Computed values

scalar-relativistic MP2 gives the zirconium–platinum neutral-atom pair in isolation (ΔE = E_pair − ΣE_atom, lowest electronic state identified) (remark: not checked against measurements) a pair potential V(r) at r = 0.35 Å of 10501.9 eV, a pair potential V(r) at r = 0.8 Å of 660.9 eV, a pair potential V(r) at r = 0.9 Å of 394.4 eV and a pair potential V(r) at r = 1 Å of 237.6 eV. DFT (r2SCAN) gives interstitial H in amorphous Ga-Zn oxide (Ga:Zn = 1:1) (charge -1, as a hydroxyl whose O is bonded to Zn at 1.96 Å, Zn at 2.08 Å, with the next O 2.04 Å from H) (remark: a learned potential made the glass; this method's wavenumbers just missed their lab check) a harmonic vibrational frequency of the O-H stretch of 3629 cm⁻¹, an O–H bond distance of 0.970 angstrom and a QB(H) of 0.60 e. PW6B95-D3(BJ)//ωB97X-D3(BJ) gives the gas-phase encounter complex of HF and Si(OH)(OSiH₃)₃ leading to H₂O and SiF(OSiH₃)₃ (singlet; second reactant: a molecular model of a lone silanol; surface modeled: silica) (remark: not checked against measurements) an enthalpy relative to the separated reactants at 298 K of -32.1 kJ mol⁻¹. DFT (PBEsol) gives an isolated 1.2 nm thick (110) slab of cobalt aluminide (Pm3̄m) (6-atomic-layer slab, ordered O adsorption on the top side at a coverage of 8.9 × 10¹⁴ atoms/cm²) a separation of atomic planes 1 and 2 from the top after relaxation of 2.051 angstrom, a separation of atomic planes 2 and 3 from the top after relaxation of 1.991 angstrom and a separation of atomic planes 3 and 4 from the top after relaxation of 1.998 angstrom. transition-state theory on r2SCAN+rVV10 gives the reaction OH* + BuCCH → C6H9* + H2O (BuCCH = 1-hexyne) on amorphous Al₂O₃ with 7.2 OH per 100 Å² of surface (1.11 nm² surface unit cell, gas-phase pressure of 10 Pa) (remark: this method missed its lab check on sticking probabilities; includes a surface proton's move; one patch of a glass that a learned potential made; the slab has a lower form) an Arrhenius activation energy of the reaction from the adsorbed state at 250 °C of 1.08 eV, a log10 of the pre-exponential factor for the reaction from the adsorbed state in s⁻¹ at 250 °C of 11.1 and a log10 of the first-order rate constant for reaction of the adsorbed species, in s⁻¹, at 250 °C of 0.7. RPBE on r2SCAN geometries gives Zr substituting for Rh at the (111) coherent twin boundary in metallic rhodium (Fm3̄m) (remark: not checked against measurements) a ΔE_seg (site adjacent to the fault plane, nearest position, negative = segregation favored) of -0.045 eV and a ΔE_seg (most favorable site near the fault, negative = segregation favored) of -0.120 eV. RPBE//rev-vdW-DF2 gives the reaction Ti(N(CH3)2)2Cl* → Ti(N(CH3)2)2* + Cl* on Al-terminated Al3Ti(110) (remark: this method puts whole depositions too far uphill) a reaction energy with each species adsorbed separately of 0.25 eV. HISS gives interstitial O in amorphous In-Ga-Zn oxide (In:Ga:Zn = 3:1:2) (at a site where it rests at charge 0 as a peroxide ion, with O bonded to Ga at 1.92 Å, Zn at 1.98 Å, and O bonded to Ga at 2.02 Å, Ga at 2.09 Å) (remark: a learned potential made the glass; not checked against measurements, and a related check on crystals missed; a single hole may be bound too weakly; one site in one model) a transition level ε(-1/0) measured down from the CBM of -0.10 eV, a transition level ε(-2/-1) measured down from the CBM of 1.97 eV, a transition level ε(-1/0) measured from the VBM of 3.14 eV and a transition level ε(-2/-1) measured from the VBM of 1.07 eV.